Computed values

[r2SCAN] HoTaF8 (Cccm) (remark: 4f levels left out): calculated smallest direct band-gap energy E_g,dir = 5.40 eV
[PBEsol] NaAlO2 (P21/c): ΔE_f = -2.58 eV/atom [lab value: NaAlO2 (Pna21): formation enthalpy = -2.96 eV/atom (298 K)]
[HSEsol] Ba₃Sr₂In₂Se₆ (R3̄m): ΔE_f = -1.82 eV/atom
[r2SCAN+rVV10] Cu₂Mg₅Cd₃I₁₈ (P321), (033̄1) slab (remark: perhaps lowered by a distortion): surface formation energy = 0.20 J/m2
[r2SCAN+rVV10] InO(NO₃) (R3̄): volume per atom = 11.9 Å3/atom
[r2SCAN+rVV10] NaSnTe₂ (R3̄m): shear modulus G = 19 GPa, Young's modulus = 47 GPa
[TASK] chalcopyrite magnesium silicon phosphide: calculated E_g^dir − E_g (TASK) = 0.00 eV
[Boltzmann equation in r2SCAN+rVV10] W₇MoTe₁₆ (Pm) (remark: relaxed again to a c axis 9% shorter than its try's): relative coherence contribution to the lattice thermal conductivity at 300 K (BTE, r2SCAN) = 2.00 %, mean relative phonon linewidth at 300 K (BTE, r2SCAN) = 0.70 %